{"formula": "DyWC₂", "sg": "Pnma, #62", "xc": "r²SCAN", "E_form [eV/atom]": -0.41}
{"formula": "URu₂Zn", "sg": "P4/mmm, #123", "xc": "r²SCAN", "interband part of Im ε(ω) at a photon energy of 0.5 eV": 48, "interband part of Im ε(ω) at a photon energy of 0.75 eV": 40, "interband part of Im ε(ω) at a photon energy of 1 eV": 51, "interband part of Im ε(ω) at a photon energy of 1.25 eV": 41, "interband part of Im ε(ω) at a photon energy of 1.5 eV": 35, "interband part of Im ε(ω) at a photon energy of 2 eV": 33}
{"formula": "Sc2FeCo2", "sg": "Immm", "xc": "r²SCAN", "main component V_zz of the EFG tensor at Sc [×10²¹ V/m²]": -2.61, "EFG asymmetry parameter η at the Sc site": 0.42, "Sc quadrupolar coupling magnitude [MHz]": 13.9, "frequency of the uppermost Sc NQR line [MHz]": 2.92, "main component V_zz of the EFG tensor at Fe [×10²¹ V/m²]": 6.90, "EFG asymmetry parameter η at the Fe site": 0.56}
{"formula": "ErV6Sn6", "sg": "P6/mmm", "xc": "r²SCAN", "average imaginary part of the interband relative permittivity (800–2500 nm)": 38}
{"formula": "ZrTi2Nb", "sg": "P4/mmm", "xc": "r²SCAN", "Zr 4d contribution to N(E_F) in states per eV per Zr atom": 0.80, "Ti 3d contribution to N(E_F) in states per eV per Ti atom": 0.88, "Nb 4d contribution to N(E_F) in states per eV per Nb atom": 0.49}
{"formula": "HfZr₂S₆", "sg": "C2/m, #12", "xc": "r2SCAN+rVV10", "nearest-neighbour Hf–S distance [angstrom]": 2.54, "nearest-neighbour Zr–S distance [angstrom]": 2.56}
{"formula": "MgPd₆Sb", "sg": "P4/mmm, #123", "xc": "r²SCAN", "Pd 4d contribution to N(E_F) in states per eV per Pd atom": 0.53, "Sb 5s contribution to N(E_F) in states per eV per Sb atom": 0.022, "Sb 5p contribution to N(E_F) in states per eV per Sb atom": 0.27}
{"formula": "RbIn₂CrF₆", "sg": "Pnnm, #58", "xc": "r2SCAN+U", "magnetic moment [μB per atom]": 0.30}